First-principles data

[PET-MAD-S 1.6 (machine-learned potential)] Al4Ir5RuMo2 [#139], +1.6% uniaxial strain along [100]: E(ε) − E(0) = 3.251 meV atom⁻¹, uniaxial stress (+ tensile, − compressive) = 4.661 GPa
[DFT (PBEsol)] ordered PbCdS1.5Te0.5 [#6], +4.5% uniaxial strain along [010]: E(ε) − E(0) = 5.999 meV atom⁻¹, uniaxial stress (+ tensile, − compressive) = 1.433 GPa
[rev-vdW-DF2] WSTe [P-3m1], +1.6% biaxial strain in the (0001) plane: E(ε) − E(0) = 6.442 meV atom⁻¹, average in-plane stress (σ_xx + σ_yy)/2 (tensile > 0) = 3.154 GPa
[N12] pyrite-type SiN2, +2% uniaxial strain along [111]: E(ε) − E(0) = 7.371 meV atom⁻¹, uniaxial stress (+ tensile, − compressive) = 16.99 GPa
[SevenNet-0 (machine-learned potential)] HfK2Cl2I4 [#12], +1.2% uniaxial strain along [001]: E(ε) − E(0) = 0.193 meV atom⁻¹, uniaxial stress (+ tensile, − compressive) = 0.130 GPa
[PET-OMAD-S (machine-learned potential)] NbZrAs [#139], -1.6% biaxial strain in the (001) plane: E(ε) − E(0) = 7.068 meV atom⁻¹, average in-plane stress (σ_xx + σ_yy)/2 (tensile > 0) = -4.241 GPa
[DFT (PBEsol)] Hg3ZnS2Te2 [Pmm2], +2.4% biaxial strain in the (001) plane, other dimensions held: E(ε) − E(0) = 10.69 meV atom⁻¹, average in-plane stress (σ_xx + σ_yy)/2 (tensile > 0) = 2.415 GPa
[DFT (PBEsol)] AlGa2NP2 [#156], +2% biaxial strain in the (0001) plane: E(ε) − E(0) = 8.192 meV atom⁻¹, average in-plane stress (σ_xx + σ_yy)/2 (tensile > 0) = 3.770 GPa
[SevenNet-l3i5 (machine-learned potential)] η-AuSn4 [Ccce], +1.6% biaxial strain in the (010) plane, other dimensions held: E(ε) − E(0) = 3.328 meV atom⁻¹, average in-plane stress (σ_xx + σ_yy)/2 (tensile > 0) = 1.193 GPa
[DFT (PBEsol)] Zn2BeHgS2Se2 [#3], +3% shear strain between [001] and [010]: E(ε) − E(0) = 2.279 meV atom⁻¹, shear stress τ = 1.178 GPa
[PBEsol+U] AgCuB2S4 [#82], +1.2% biaxial strain in the (100) plane: E(ε) − E(0) = 1.829 meV atom⁻¹, average in-plane stress (σ_xx + σ_yy)/2 (tensile > 0) = 1.701 GPa
[PET-OMat-S (machine-learned potential)] CoKO2 [#129], +2% biaxial strain in the (001) plane (remark: not the ground state): E(ε) − E(0) = 6.271 meV atom⁻¹, average in-plane stress (σ_xx + σ_yy)/2 (tensile > 0) = 3.370 GPa
[r²SCAN+rVV10] InAuNiSn [P3m1], -0.75% biaxial strain in the (11-20) plane (remark: doubtful): E(ε) − E(0) = 0.815 meV atom⁻¹
[DFT (PBEsol)] Ga2PN [#123], +2.4% biaxial strain in the (001) plane (remark: doubtful): E(ε) − E(0) = 12.35 meV atom⁻¹
[r²SCAN+D3(BJ)] δ-AuSn [P63/mmc], +2.4% biaxial strain in the (0001) plane (remark: doubtful): E(ε) − E(0) = 13.60 meV atom⁻¹
[DFT (PBEsol)] In5P4Sb [Cm], +1% uniaxial strain along [100]: E(ε) − E(0) = 0.750 meV atom⁻¹, uniaxial stress (+ tensile, − compressive) = 0.899 GPa
[PET-OMAD-S (machine-learned potential)] Sn4CuPd2 [#166], +3.6% shear strain between [0001] and [1-100]: E(ε) − E(0) = 2.974 meV atom⁻¹, shear stress τ = 1.292 GPa
[PET-MAD-S 1.6 (machine-learned potential)] ordered Hf0.2Zr0.8 [#71], -2% biaxial strain in the (010) plane: E(ε) − E(0) = 9.882 meV atom⁻¹, average in-plane stress (σ_xx + σ_yy)/2 (tensile > 0) = -3.541 GPa
[WC] ZnBeTe2 [#115], +0.75% uniaxial strain along [001]: E(ε) − E(0) = 0.205 meV atom⁻¹, uniaxial stress (+ tensile, − compressive) = 0.436 GPa
[BEEF-vdW] Al2ScN3 [#119], +2% uniaxial strain along [001], other dimensions held: E(ε) − E(0) = 3.435 meV atom⁻¹, uniaxial stress (+ tensile, − compressive) = 4.764 GPa
[DFT (r2SCAN)] ordered In0.6Al0.4As0.6Sb0.4 [#160], +1.5% biaxial strain in the (10-10) plane: E(ε) − E(0) = 4.165 meV atom⁻¹, average in-plane stress (σ_xx + σ_yy)/2 (tensile > 0) = 1.554 GPa
[vdW-DF-C09] Cu2GeSSe2 [#36], +2.4% biaxial strain in the (010) plane, other dimensions held: E(ε) − E(0) = 11.08 meV atom⁻¹, average in-plane stress (σ_xx + σ_yy)/2 (tensile > 0) = 3.320 GPa
[PET-MAD-S 1.6 (machine-learned potential)] cubic titanium trialuminide, +1.5% shear strain between [110] and [001]: E(ε) − E(0) = 0.808 meV atom⁻¹, shear stress τ = 1.156 GPa
[PET-MAD-S 1.6 (machine-learned potential)] B3 magnesium telluride, +2% uniaxial strain along [001], other dimensions held: E(ε) − E(0) = 1.951 meV atom⁻¹, uniaxial stress (+ tensile, − compressive) = 0.876 GPa
[PET-OMat-S (machine-learned potential)] CrBa2SbO6 [#225], +1.5% biaxial strain in the (111) plane: E(ε) − E(0) = 5.656 meV atom⁻¹, average in-plane stress (σ_xx + σ_yy)/2 (tensile > 0) = 4.316 GPa
[MACE-MPA-0 (machine-learned potential)] NiPtGe2Si2 [#166], +2.4% uniaxial strain along [0001], other dimensions held: E(ε) − E(0) = 5.386 meV atom⁻¹, uniaxial stress (+ tensile, − compressive) = 4.362 GPa
[Stillinger-Weber (force field)] ordered ZnS0.4Se0.2Te0.4 [#8], -1% biaxial strain in the (001) plane: E(ε) − E(0) = 2.035 meV atom⁻¹, average in-plane stress (σ_xx + σ_yy)/2 (tensile > 0) = -1.387 GPa
[MACE-MPA-0 (machine-learned potential)] Zn5MgS2Se4 [#8], -1.5% uniaxial strain along [001]: E(ε) − E(0) = 1.488 meV atom⁻¹, uniaxial stress (+ tensile, − compressive) = -1.373 GPa
[DFT (r2SCAN)] Sr2Ga2Al2TeS7 [Cm], -2.4% uniaxial strain along [100]: E(ε) − E(0) = 2.339 meV atom⁻¹, uniaxial stress (+ tensile, − compressive) = -1.276 GPa
[PET-OMAD-S (machine-learned potential)] Al3CoPt2 [#123], +0.75% uniaxial strain along [110]: E(ε) − E(0) = 0.377 meV atom⁻¹, uniaxial stress (+ tensile, − compressive) = 1.260 GPa
[DFT (r2SCAN)] ordered Al0.5Ga0.5N [#160], +1.6% biaxial strain in the (0001) plane, other dimensions held: E(ε) − E(0) = 8.827 meV atom⁻¹, average in-plane stress (σ_xx + σ_yy)/2 (tensile > 0) = 7.833 GPa
[DFT (PBEsol)] galena (lead(II) sulfide), +2% biaxial strain in the (111) plane: E(ε) − E(0) = 5.139 meV atom⁻¹, average in-plane stress (σ_xx + σ_yy)/2 (tensile > 0) = 1.538 GPa